First-principles data

GaInSSe (P3m1) by HSE06@PBE -> theoretical lowest direct bandgap 1.211 eV
Al$_{6}$AsN$_{5}$ (R32) by HSE06@PBE -> theoretical lowest direct bandgap 1.347 eV
MgCdSn2O6 (R3) by PBEsol -> theoretical lowest direct bandgap 1.810 eV
C$_{2}$GaNb (R3m) by PBE -> theoretical lowest direct bandgap 1.467 eV
Ag$_{3}$K$_{2}$Na$_{3}$Se$_{4}$ (Cm) by HSE06@PBE -> theoretical lowest direct bandgap 1.793 eV
wurtzite AlP (P63mc), at 2 GPa by GW (G₀W₀@PBE) -> theoretical lowest direct bandgap 3.388 eV; vs measured: AlP (F-43m) at ambient pressure: smallest direct gap 3.62 eV